DFT results

The (100) surface plane of Pt4Si (P4/nmm) (7.9-Å-thick slab) was studied in HSEsol (remark: doubtful), where its density of electronic states g(E) within roughly 0.2 eV on either side of the Fermi level equals 0.385 states/eV per atom.
Co substituting for Ni in Ni3N (P6322) (1 in 18) was studied in PBEsol, where its density of electronic states g(E) within roughly 0.4 eV on either side of the Fermi level equals 0.777 states/eV per atom.
Within RPA@r²SCAN, CdMgO4Zn2 (Pmmm) (remark: doubtful: it includes the strain energy of another functional's geometry) is found to have a ΔE_mix vs. Pmmm MgCd3O4 and Pmmm MgZn3O4 of 36.37 meV/atom.
A Sn-on-Fe substitution in FeIr3 (Pm-3m) (1/8 substitution) was studied in r2SCAN (remark: doubtful), where its density of electronic states g(E) within roughly 0.4 eV on either side of the Fermi level equals 0.866 states/eV per atom, its M_tot per cell equals 25.79 μB and its maximum site-projected spin moment equals 3.287 μB.
Co2CuPt2 (Imm2) was studied in SevenNet-0 (machine-learned potential), where its E_form equals 0.04 eV per atom.
Within r²SCAN-L, a Hf-on-Ti substitution (12-fold site) in MnP2Ti6 (P31m) (1/18 substitution) (remark: doubtful: it includes the strain energy of another functional's geometry) is found to have a substitution energy E_sub of 0.34 eV.
The (10-11) surface of Li2UN2 (P-3m1) (10.5 Å film) was studied in r2SCAN, where its density of electronic states g(E) within roughly 0.2 eV on either side of the Fermi level equals 0.244 states/eV per atom, its spin polarisation in the vicinity of the Fermi level equals 99.96 % and its maximum site-projected spin moment equals 1.914 μB.
Within r2SCAN, NbNi2Si2 (I4/mmm) is found to have a density of electronic states g(E) within roughly 0.4 eV on either side of the Fermi level of 0.549 states/eV per atom.